Calculated properties

[HSE] tetragonal BaNi2Si2O7 (I4/mmm) (remark: not the ground state; without LO-TO splitting): highest zone-center phonon = 831 cm⁻¹
[GGA-PBEsol] rhombohedral MgGeS2 (R-3m) (remark: without LO-TO splitting): highest zone-center phonon = 271 cm⁻¹
[PET-OMat-S (machine-learned potential)] RuCuAl2 (Cmme) (remark: without LO-TO splitting): highest zone-center phonon = 476 cm⁻¹
[GGA-PBEsol] orthorhombic HfZr2Pt3Sn3 (Amm2) (remark: without LO-TO splitting): highest zone-center phonon = 205 cm⁻¹
[PET-OMat-S+D3(BJ) (machine-learned potential)] rhombohedral Mg2Cd2ZnTe5 (R3m) (remark: without LO-TO splitting): highest zone-center phonon = 281 cm⁻¹
[WC] trigonal Pb2Zn2S3Te (P3m1) (remark: without LO-TO splitting): highest zone-center phonon = 304 cm⁻¹
[GGA-PBEsol] wurtzite beryllium oxide (P6_3mc) (remark: without LO-TO splitting): highest zone-center phonon = 871 cm⁻¹; vs expt.: highest zone-centre phonon 1097 cm⁻¹ (bromellite, Raman)
[r²SCAN+D3(BJ)-ATM] cubic rubidium hexafluorotantalate (RbTaF6) (Fm-3m), +1% strain applied along the [001] axis (remark: without LO-TO splitting): highest zone-center phonon = 694 cm⁻¹
[r²SCAN] L12 MnNi3, -2% strain applied along the [001] axis (remark: without LO-TO splitting): highest zone-center phonon = 306 cm⁻¹
[PET-MAD-S 1.6 (machine-learned potential)] LiAg2AlF6 (Fm-3m) (remark: without LO-TO splitting): highest zone-center phonon = 592 cm⁻¹
[HSE] tetragonal NbVAu2 (P4/mmm), ε_biax = -1.5% in the (110) plane (remark: without LO-TO splitting): highest zone-center phonon = 212 cm⁻¹
[LDA] ScZn2 (P6/mmm), -3% biaxial strain in the (0001) plane, other dimensions held (remark: without LO-TO splitting): highest zone-center phonon = 294 cm⁻¹
[PBEsol+D3] monoclinic K4H2ClBr (P2/m), +3% (001) biaxial strain, out-of-plane dimension fixed (remark: without LO-TO splitting): highest zone-center phonon = 571 cm⁻¹
[SevenNet-0 (machine-learned potential)] monoclinic KNaZnO2 (C2/c) (remark: without LO-TO splitting): highest zone-center phonon = 504 cm⁻¹
[GFN1-xTB (tight binding)] rhombohedral Sn7Si (R3m), ε_biax = +1.5% in the (11-20) plane (remark: without LO-TO splitting): highest zone-center phonon = 319 cm⁻¹
[EAM (force field)] trigonal Mo4W5 (P-3m1), sheared by +3% between the [1-100] and [0001] axes (remark: without LO-TO splitting): highest zone-center phonon = 257 cm⁻¹
[MACE-MPA-0 (machine-learned potential)] trigonal Hf6CO2 (P-31m) (remark: without LO-TO splitting): highest zone-center phonon = 449 cm⁻¹
[PET-OMat-S (machine-learned potential)] Ba2CoAuN (P4/mmm) (remark: without LO-TO splitting): highest zone-center phonon = 719 cm⁻¹
[GGA-PBEsol] tetragonal Au3GaBi2 (I4/mmm) (remark: without LO-TO splitting): highest zone-center phonon = 201 cm⁻¹
[PET-OMat-S (machine-learned potential)] orthorhombic CdVO3 (Cmcm) (remark: without LO-TO splitting): highest zone-center phonon = 920 cm⁻¹
[rigid-ion Morse (force field)] ilmenite-type zinc metasilicate, -1.5% strain applied along the [1-100] axis (remark: without LO-TO splitting): highest zone-center phonon = 926 cm⁻¹
[r²SCAN] Ta4FeCo (I422) (remark: without LO-TO splitting): highest zone-center phonon = 304 cm⁻¹
[r²SCAN] tetragonal EuAg2GaGe (I4mm) (remark: without LO-TO splitting): highest zone-center phonon = 228 cm⁻¹
[r²SCAN] monoclinic rhodium diarsenide (RhAs2) (P2_1/c) (remark: without LO-TO splitting): highest zone-center phonon = 296 cm⁻¹